{"compound": "C7H3F2P", "space_group": "No. 11", "method": "r²SCAN+D3(BJ)", "mean distance from the P site to its first shell of neighbours [Å]": 1.547}
{"compound": "P2SeS2O2", "space_group": "C2/c", "method": "r²SCAN+D3(BJ)", "mean distance from the P site to its first shell of neighbours [Å]": 2.072}
{"compound": "C10H5ClF2P2OS", "space_group": "No. 2", "method": "rVV10", "remark": "doubtful: the result may have an error that comes from the set-up or the analysis", "mean distance from the P site to its first shell of neighbours [Å]": 1.644}
{"compound": "P4Te3S3", "space_group": "No. 8", "method": "rev-vdW-DF2", "mean distance from the P site to its first shell of neighbours [Å]": 2.568}
{"compound": "C4H3P3", "space_group": "No. 7", "method": "HSE06+D3", "mean distance from the P site to its first shell of neighbours [Å]": 1.612}
{"compound": "Sn4P5", "space_group": "No. 12", "method": "PBEsol", "mean distance from the P site to its first shell of neighbours [Å]": 2.714}
{"compound": "AlGaBP3", "space_group": "No. 8", "method": "HSE06", "mean distance from the P site to its first shell of neighbours [Å]": 2.147}
{"compound": "Mn2CP2O2", "space_group": "No. 12", "method": "rev-vdW-DF2", "mean distance from the P site to its first shell of neighbours [Å]": 1.629}
{"compound": "Sr2P2O2Se3", "space_group": "No. 12", "method": "HSE06", "mean distance from the P site to its first shell of neighbours [Å]": 1.567}